Simulation summary

r2SCAN meta-GGA gives Sr2InSnO6 [P2_1/c] a computed whole band gap of the insulating spin of 3.44 eV. r2SCAN meta-GGA predicts that Ba3YTi2O9 [P-3m1] has a computed whole band gap of the insulating spin of 3.36 eV. r2SCAN meta-GGA predicts that Tl2MgRh3F12 [R-3m] has a computed whole band gap of the insulating spin of 1.71 eV. r²SCAN+U predicts that Ba2Cu2FeO6 [C2/m] has a computed whole band gap of the insulating spin of 2.42 eV. r²SCAN+U gives quadruple perovskite BiMn7O12 [Cm] a computed whole band gap of the insulating spin of 3.94 eV. r2SCAN meta-GGA gives Ba2YO4 [I4/mmm] a computed whole band gap of the insulating spin of 4.40 eV. r2SCAN meta-GGA gives ZnNiCr4Se8 [F-43m] a computed whole band gap of the insulating spin of 0.75 eV. r2SCAN meta-GGA gives Ba2SrTcO6 [P2_1/c] a computed whole band gap of the insulating spin of 2.00 eV. r²SCAN+U predicts that Tl2MgV3F12 [C2/m] has a computed whole band gap of the insulating spin of 5.91 eV. r2SCAN meta-GGA predicts that Ba3ScSn2O9 [P-3m1] has a computed whole band gap of the insulating spin of 3.72 eV. r2SCAN meta-GGA gives Na4Pu3VS8 [R-3m] a computed whole band gap of the insulating spin of 3.41 eV. r2SCAN meta-GGA predicts that K3Li2HgF8 [P-3m1] has a computed whole band gap of the insulating spin of 4.79 eV. r²SCAN+rVV10 predicts that CsAgIrCl6 [P312] has a computed whole band gap of the insulating spin of 2.64 eV. r²SCAN+rVV10 gives PaPuSe4 [P4/mmm] a computed whole band gap of the insulating spin of 0.80 eV. r²SCAN+U predicts that Mn3V(PO4)6 [R3] has a computed whole band gap of the insulating spin of 1.92 eV. r²SCAN+rVV10 gives Tl3Sc2PaTe6 [C2/m] a computed whole band gap of the insulating spin of 0.82 eV. r²SCAN+U gives Ca3LaMn2Ir2O12 [P1] a computed whole band gap of the insulating spin of 2.05 eV. r²SCAN+rVV10 gives Na3Ce3PuS8 [R-3m] a computed whole band gap of the insulating spin of 2.95 eV. r²SCAN+U predicts that Ra3Mn2IrO9 [R-3m] has a computed whole band gap of the insulating spin of 3.16 eV. r2SCAN meta-GGA predicts that Na3U2TiS6 [C2/m] has a computed whole band gap of the insulating spin of 3.15 eV. r2SCAN meta-GGA gives Pu3HfO7 [Cmcm] a computed whole band gap of the insulating spin of 4.40 eV. r2SCAN meta-GGA gives BaGdO3 [R-3c] a computed whole band gap of the insulating spin of 5.01 eV. r2SCAN meta-GGA gives Ce2ONSe [P3m1] a computed whole band gap of the insulating spin of 2.07 eV. r2SCAN meta-GGA gives Ra2PmPtO6 [Fm-3m] (remark: 4f levels left out) a computed whole band gap of the insulating spin of 2.85 eV.